- IrMoTa<sub>6</sub> [I4/mmm, tetragonal]: DFT-r2SCAN electrons per atom (filled shells, Ta 5d) 4.0, band centre from the Fermi level (filled shells, Ta 5d) -2.22 eV, electrons per atom (filled shells, Mo 4d) 5.4, band centre from the Fermi level (filled shells, Mo 4d) -2.18 eV, electrons per atom (filled shells, Ir 5d) 7.8, band centre from the Fermi level (filled shells, Ir 5d) -3.91 eV
- InMg [C2/m, monoclinic]: DFT-r2SCAN electrons per atom (filled shells, In 5s) 1.5, band centre from the Fermi level (filled shells, In 5s) -5.22 eV, electrons per atom (filled shells, In 5p) 2.7, band centre from the Fermi level (filled shells, In 5p) -3.01 eV
- Fr2TlSbBr6 [Fm-3m]: r2SCAN+rVV10 electrons per atom (filled shells, Tl 6s) 1.9, band centre from the valence band top (filled shells, Tl 6s) -4.96 eV, electrons per atom (filled shells, Tl 6p) 1.0, electrons per atom (filled shells, Sb 5s) 1.9, band centre from the valence band top (filled shells, Sb 5s) -8.84 eV, electrons per atom (filled shells, Sb 5p) 2.2
- Cu<sub>2</sub>TeY<sub>5</sub> [I4/mcm, tetragonal]: DFT-r2SCAN electrons per atom (filled shells, Y 4d) 2.2, band centre from the Fermi level (filled shells, Y 4d) -1.64 eV, electrons per atom (filled shells, Cu 3d) 9.6, band centre from the Fermi level (filled shells, Cu 3d) -3.24 eV, electrons per atom (filled shells, Te 5s) 1.6, band centre from the Fermi level (filled shells, Te 5s) -12.66 eV
- TiSn2 [I4/mcm]: DFT-r2SCAN electrons per atom (filled shells, Ti 3d) 3.1, band centre from the Fermi level (filled shells, Ti 3d) -1.56 eV, electrons per atom (filled shells, Sn 5s) 1.5, band centre from the Fermi level (filled shells, Sn 5s) -7.47 eV, electrons per atom (filled shells, Sn 5p) 2.6, band centre from the Fermi level (filled shells, Sn 5p) -3.08 eV
- tetragonal KCeCu2F8 [I422]: r2SCAN+U electrons per atom (filled shells, K 3p) 6.0, band centre from the valence band top (filled shells, K 3p) -12.49 eV, electrons per atom (filled shells, Ce 5d) 0.9, band centre from the valence band top (filled shells, Ce 5d) -6.00 eV, electrons per atom (filled shells, Ce 4f) 1.1, band centre from the valence band top (filled shells, Ce 4f) -0.58 eV
- Rb3LaF6 [C2/m]: DFT-r2SCAN electrons per atom (filled shells, Rb 4p) 6.0, band centre from the valence band top (filled shells, Rb 4p) -7.05 eV, electrons per atom (filled shells, La 5d) 1.0, band centre from the valence band top (filled shells, La 5d) -1.24 eV, electrons per atom (filled shells, La 4f) 0.2, band centre from the valence band top (filled shells, La 4f) -0.52 eV
- La4NiFe3O12 [P-1]: r2SCAN+U electrons per atom (filled shells, Fe 3d) 5.6, band centre from the Fermi level (filled shells, Fe 3d) -6.01 eV, electrons per atom (filled shells, O 2p) 5.0, band centre from the Fermi level (filled shells, O 2p) -2.95 eV
- AlGe<sub>7</sub>Sc<sub>4</sub> [I-4m2, tetragonal]: DFT-r2SCAN electrons per atom (filled shells, Ge 4p) 2.8, band centre from the Fermi level (filled shells, Ge 4p) -2.94 eV
- SrRhInSn [R3m]: DFT-r2SCAN electrons per atom (filled shells, Rh 4d) 8.6, band centre from the Fermi level (filled shells, Rh 4d) -2.07 eV, electrons per atom (filled shells, In 5s) 1.3, band centre from the Fermi level (filled shells, In 5s) -5.68 eV, electrons per atom (filled shells, In 5p) 2.3, band centre from the Fermi level (filled shells, In 5p) -2.62 eV
- RuSbTi [Pnma, orthorhombic]: DFT-r2SCAN electrons per atom (filled shells, Ti 3d) 2.9, band centre from the Fermi level (filled shells, Ti 3d) -2.07 eV, electrons per atom (filled shells, Ru 4d) 7.6, band centre from the Fermi level (filled shells, Ru 4d) -2.69 eV, electrons per atom (filled shells, Sb 5s) 1.5, band centre from the Fermi level (filled shells, Sb 5s) -10.81 eV
- In<sub>4</sub>Sn<sub>4</sub>Sr<sub>3</sub> [Immm, orthorhombic]: DFT-r2SCAN electrons per atom (filled shells, Sn 5p) 3.1, band centre from the Fermi level (filled shells, Sn 5p) -2.53 eV
- CuMg<sub>8</sub>Zn<sub>2</sub> [C2/m, monoclinic]: DFT-r2SCAN electrons per atom (filled shells, Cu 3d) 9.9, band centre from the Fermi level (filled shells, Cu 3d) -3.28 eV, electrons per atom (filled shells, Zn 3d) 10, band centre from the Fermi level (filled shells, Zn 3d) -7.60 eV
- LaNiAu2 [Cmcm]: DFT-r2SCAN electrons per atom (filled shells, La 5d) 2.3, band centre from the Fermi level (filled shells, La 5d) -2.89 eV, electrons per atom (filled shells, La 4f) 0.2, band centre from the Fermi level (filled shells, La 4f) -2.20 eV, electrons per atom (filled shells, Ni 3d) 9.0, band centre from the Fermi level (filled shells, Ni 3d) -1.27 eV
- AuBaIn<sub>2</sub>Sn [I4mm, tetragonal]: DFT-r2SCAN electrons per atom (filled shells, In 5p) 2.2, band centre from the Fermi level (filled shells, In 5p) -3.19 eV, electrons per atom (filled shells, Sn 5s) 1.5, band centre from the Fermi level (filled shells, Sn 5s) -7.35 eV, electrons per atom (filled shells, Sn 5p) 3.1, band centre from the Fermi level (filled shells, Sn 5p) -2.59 eV
- AlGa<sub>2</sub>Nb [I-4m2, tetragonal]: DFT-r2SCAN electrons per atom (filled shells, Nb 4d) 4.7, band centre from the Fermi level (filled shells, Nb 4d) -2.53 eV, electrons per atom (filled shells, Ga 4s) 1.0, band centre from the Fermi level (filled shells, Ga 4s) -7.02 eV, electrons per atom (filled shells, Ga 4p) 2.0, band centre from the Fermi level (filled shells, Ga 4p) -4.22 eV
- TiPdGe [Pnma]: DFT-r2SCAN electrons per atom (filled shells, Ti 3d) 2.9, band centre from the Fermi level (filled shells, Ti 3d) -1.78 eV, electrons per atom (filled shells, Pd 4d) 9.2, band centre from the Fermi level (filled shells, Pd 4d) -3.93 eV, electrons per atom (filled shells, Ge 4s) 1.4, band centre from the Fermi level (filled shells, Ge 4s) -9.45 eV
- LaAuGa [Imm2]: DFT-r2SCAN electrons per atom (filled shells, La 5d) 2.1, band centre from the Fermi level (filled shells, La 5d) -2.67 eV, electrons per atom (filled shells, La 4f) 0.2, band centre from the Fermi level (filled shells, La 4f) -1.88 eV, electrons per atom (filled shells, Au 5d) 9.5, band centre from the Fermi level (filled shells, Au 5d) -5.01 eV
- In3GaSb4 [P-43m]: r2SCAN+rVV10 electrons per atom (filled shells, Sb 5s) 1.5, band centre from the valence band top (filled shells, Sb 5s) -9.43 eV, electrons per atom (filled shells, Sb 5p) 3.5, band centre from the valence band top (filled shells, Sb 5p) -2.65 eV
- Hf6BBi2 [P-62m]: DFT-r2SCAN electrons per atom (filled shells, Hf 5d) 3.1, band centre from the Fermi level (filled shells, Hf 5d) -2.12 eV, electrons per atom (filled shells, B 2p) 2.6, band centre from the Fermi level (filled shells, B 2p) -2.96 eV, electrons per atom (filled shells, Bi 6s) 1.5, band centre from the Fermi level (filled shells, Bi 6s) -12.33 eV
- NbO<sub>12</sub>P<sub>2</sub>SY [Cc, monoclinic]: DFT-r2SCAN electrons per atom (filled shells, S 3p) 1.2, band centre from the valence band top (filled shells, S 3p) -6.82 eV, electrons per atom (filled shells, O 2p) 4.9, band centre from the valence band top (filled shells, O 2p) -3.08 eV
- aluminum arsenite [R-3, rhombohedral]: r2SCAN+rVV10 electrons per atom (filled shells, Al 3p) 0.7, band centre from the valence band top (filled shells, Al 3p) -4.79 eV, electrons per atom (filled shells, As 4s) 1.4, band centre from the valence band top (filled shells, As 4s) -7.38 eV, electrons per atom (filled shells, As 4p) 1.7, band centre from the valence band top (filled shells, As 4p) -4.06 eV
- HfCuSiAs [P4/nmm]: DFT-r2SCAN electrons per atom (filled shells, As 4s) 1.5, band centre from the Fermi level (filled shells, As 4s) -12.36 eV, electrons per atom (filled shells, As 4p) 3.9, band centre from the Fermi level (filled shells, As 4p) -4.41 eV
- CaCl<sub>2</sub>·6H<sub>2</sub>O [P321, trigonal]: r2SCAN+rVV10 electrons per atom (filled shells, O 2p) 5.1, band centre from the valence band top (filled shells, O 2p) -3.77 eV, electrons per atom (filled shells, H 1s) 0.4, band centre from the valence band top (filled shells, H 1s) -6.58 eV, electrons per atom (filled shells, Cl 3p) 5.6, band centre from the valence band top (filled shells, Cl 3p) -0.73 eV
- MoNi<sub>6</sub>V [Pmm2, orthorhombic]: DFT-r2SCAN electrons per atom (filled shells, V 3d) 3.9, band centre from the Fermi level (filled shells, V 3d) -2.54 eV, electrons per atom (filled shells, Mo 4d) 5.4, band centre from the Fermi level (filled shells, Mo 4d) -3.50 eV, electrons per atom (filled shells, Ni 3d) 8.8, band centre from the Fermi level (filled shells, Ni 3d) -2.34 eV
- Al<sub>2</sub>InLa<sub>8</sub> [Immm, orthorhombic]: DFT-r2SCAN electrons per atom (filled shells, La 5d) 2.3, band centre from the Fermi level (filled shells, La 5d) -1.21 eV, electrons per atom (filled shells, La 4f) 0.1, band centre from the Fermi level (filled shells, La 4f) -0.83 eV, electrons per atom (filled shells, In 5s) 1.2, band centre from the Fermi level (filled shells, In 5s) -5.40 eV
- GeNa<sub>2</sub>Te<sub>4</sub>U [P2/m, monoclinic]: r2SCAN+rVV10 electrons per atom (filled shells, Te 5s) 1.7, band centre from the valence band top (filled shells, Te 5s) -10.72 eV, electrons per atom (filled shells, Te 5p) 4.5, band centre from the valence band top (filled shells, Te 5p) -2.18 eV
- Ge<sub>2</sub>MgRu [Cmcm, orthorhombic]: DFT-r2SCAN electrons per atom (filled shells, Ru 4d) 7.6, band centre from the Fermi level (filled shells, Ru 4d) -2.95 eV, electrons per atom (filled shells, Ge 4s) 1.5, band centre from the Fermi level (filled shells, Ge 4s) -9.21 eV, electrons per atom (filled shells, Ge 4p) 2.9, band centre from the Fermi level (filled shells, Ge 4p) -4.04 eV
- AgMg<sub>3</sub>Pd<sub>3</sub>Zn<sub>2</sub> [P-62m, hexagonal]: DFT-r2SCAN electrons per atom (filled shells, Pd 4d) 9.6, band centre from the Fermi level (filled shells, Pd 4d) -3.10 eV, electrons per atom (filled shells, Ag 4d) 9.9, band centre from the Fermi level (filled shells, Ag 4d) -5.77 eV, electrons per atom (filled shells, Zn 3d) 10, band centre from the Fermi level (filled shells, Zn 3d) -7.51 eV
- PtRhTi<sub>2</sub> [C2/m, monoclinic]: DFT-r2SCAN electrons per atom (filled shells, Ti 3d) 2.8, band centre from the Fermi level (filled shells, Ti 3d) -2.19 eV, electrons per atom (filled shells, Rh 4d) 8.3, band centre from the Fermi level (filled shells, Rh 4d) -3.04 eV, electrons per atom (filled shells, Pt 5d) 8.9, band centre from the Fermi level (filled shells, Pt 5d) -4.29 eV
- half-Heusler BiDyPt: DFT-r2SCAN electrons per atom (filled shells, Bi 6p) 3.5, band centre from the Fermi level (filled shells, Bi 6p) -3.43 eV
- BaPtAgBi2 [P4/nmm]: r2SCAN+rVV10 electrons per atom (filled shells, Bi 6s) 1.8, band centre from the Fermi level (filled shells, Bi 6s) -11.12 eV, electrons per atom (filled shells, Bi 6p) 3.8, band centre from the Fermi level (filled shells, Bi 6p) -2.96 eV